DFT results

SrGe(PO4)2 [C2/c] was studied in r2SCAN meta-GGA, where its electron effective mass m* equals 0.67 m_e.
Within r2SCAN meta-GGA, NiSi2P3 [Imm2] is found to have a mean atoms-in-molecules (AIM) charge on Ni of 0.13 e, a mean atoms-in-molecules (AIM) charge on Si of 2.02 e and a mean atoms-in-molecules (AIM) charge on P of -1.39 e.
Ni<sub>4</sub>GaGe [No. 26] was studied in r2SCAN meta-GGA, where its V/N equals 11.4 Å3/atom.
BaAg4Sb2 [P42/mnm] was studied in r2SCAN meta-GGA, where its L* equals 76, its colour parameter a* equals 1, its CIELAB b* equals 2 and its CIELAB chroma equals 3.